1. LaYNi2Au (Pmma), 2 + 2 superlattice: DFT (r2SCAN) ρ<sub>calc</sub> 8.919 g cm⁻³, mean nearest-neighbour (NN) spacing 2.638 angstrom, a-axis lattice constant 3.857 angstrom, unit cell dimension b 3.766 angstrom, unit-cell edge length c 13.90 angstrom, mean bond length at the La site for 10-fold coordination 3.087 angstrom
2. Co<sub>2</sub>Ir<sub>2</sub>Rh (P4/n, #85), (2,2) superlattice: DFT (r2SCAN) DOS within ~0.4 eV of E<sub>F</sub> 1.062 states/eV per atom, spin polarization near the Fermi level -20.96 %, max. atomic spin moment m<sub>s</sub> 2.022 μ_B
3. B<sub>4</sub>MoNbReV (Amm2, #38), (2,2) superlattice: DFT (r2SCAN) mean bond length at the Re site for 7-fold coordination 2.346 angstrom
4. CaPt<sub>4</sub>Sb<sub>4</sub>Sr (P4mm, #99), (1,1) superlattice: PET-MAD-S 1.6 (machine-learned potential) max. Γ phonon freq. (computed cell) 192.6 cm-1
5. BiO<sub>2</sub>Y<sub>2</sub> (I4/mmm, #139): DFT-LDA volume per atom 18.9 Å³ per atom
6. MnFeNi4Si2 (P4/mmm): DFT (PBEsol) net spin moment 0.81 Bohr magnetons per atom
7. AlFeLa<sub>2</sub>O<sub>6</sub> (R-3m, #166), (2,2) superlattice: MACE-MPA-0 (machine-learned potential) volume per atom 11.7 Å³ per atom
8. NiPd<sub>2</sub>PtSi<sub>2</sub> (Pmm2, #25), (3,3) superlattice: hybrid DFT (HSE06) ΔE<sub>f</sub> -0.79 eV/atom
9. At<sub>2</sub>Pb, atomically thin sheet, bilayer, one layer rotated by 180°, At directly above At: HISS+SOC CBM depth below vacuum 4.41 eV
10. Ag<sub>3</sub>Cu<sub>3</sub>Sn<sub>2</sub> (Pmm2, #25), (1,1) superlattice: PET-OMat-S (machine-learned potential) ΔE<sub>f</sub> 0.05 eV/atom
11. YRuPd (Imma): DFT (PBEsol) volume per atom 17.6 Å³ per atom
12. Bi<sub>2</sub>Po<sub>2</sub>S, atomically thin sheet, parallel-stacked bilayer, Po on top of Bi: HSE12 CBM depth below vacuum 4.25 eV
13. CoCuNiSn (Pm, #6), (2,2) superlattice: SOGGA net spin moment 0.06 Bohr magnetons per atom
14. YLu (P-6m2), 1 + 1 superlattice: DFT (PBEsol) volume per atom 29.5 Å³ per atom
15. CuInSSe (Pm, #6), (2,2) superlattice: BEEF-vdW compression modulus 54 GPa
16. BMn<sub>2</sub> (I4/mcm, #140): DFT (PBEsol) calculated E<sub>g</sub> 0.00 eV [experiment: BMn2 (phase not stated): band gap 0 eV (a metal, no gap)]
17. Ba<sub>2</sub>BrCINP (Cm, #8), (1,1) superlattice: MS2 volume per atom 33.3 Å³ per atom
18. CaPd<sub>2</sub>SiSn (I4mm, #107): DFT (PBEsol) volume per atom 19.5 Å³ per atom
19. FeNi<sub>4</sub> (I4/m, #87): DFT (r2SCAN) (remark: doubtful: it includes the strain energy of another functional's geometry) ΔE<sub>f</sub> -0.06 eV/atom
20. BaBi<sub>2</sub>CaH<sub>2</sub>Zn<sub>2</sub> (Pm, #6), (2,2) superlattice: DFT (r2SCAN) volume per atom 22.7 Å³ per atom
21. La<sub>2</sub>MnRh<sub>2</sub> (Immm, #71): DFT (r2SCAN) calculated E<sub>g</sub> 0.00 eV
22. NbNiPd (Pmmm), 1 + 1 superlattice: DFT (PBEsol) calculated E<sub>g</sub> 0.00 eV
23. S<sub>4</sub>TiZr (P2/m, #10): r2SCAN+D3(BJ) ΔE<sub>f</sub> -1.70 eV/atom
24. SSb<sub>3</sub>Te (P2/c, #13), (2,2) superlattice: DFT (r2SCAN) DOS within ~0.4 eV of E<sub>F</sub> 0.389 states/eV per atom
25. P<sub>5</sub>Sb (Cm, #8): RPA@r2SCAN (remark: doubtful: it includes the strain energy of another functional's geometry) ΔE<sub>f</sub> 0.13 eV/atom
26. IrNb<sub>2</sub>PtSi<sub>2</sub> (Pmc2<sub>1</sub>, #26), (1,1) superlattice: DFT (PBEsol) S-wave velocity of the polycrystalline material 3.186 km/s, Θ<sub>D</sub> (elastic) 431.4 K
27. MnSeTe, atomically thin sheet: DFT (PBEsol) net spin moment 0.98 Bohr magnetons per atom
28. Zr3GaC (Cmcm): mTASK calculated E<sub>g</sub> 0.00 eV
29. CdHgTe<sub>2</sub> (P3m1, #156), (2,2) superlattice: DFT (PBEsol) volume per atom 34.5 Å³ per atom
30. HfInNZr (P2/m, #10), (1,1) superlattice: MS0 DOS within ~0.4 eV of E<sub>F</sub> 0.379 states/eV per atom
31. Ir<sub>2</sub>Pt<sub>2</sub>W (P4/m, #83), (1,1) superlattice: DFT (r2SCAN) ρ<sub>calc</sub> 21.33 g cm⁻³, mean nearest-neighbour (NN) spacing 2.709 angstrom, a-axis lattice constant 6.188 angstrom, unit-cell edge length c 3.897 angstrom, mean bond length at the Pt site for 12-fold coordination 2.770 angstrom, mean bond length at the Ir site for 12-fold coordination 2.765 angstrom
32. BaIrS2 (Cmcm): TM DOS within ~0.4 eV of E<sub>F</sub> 0.482 states/eV per atom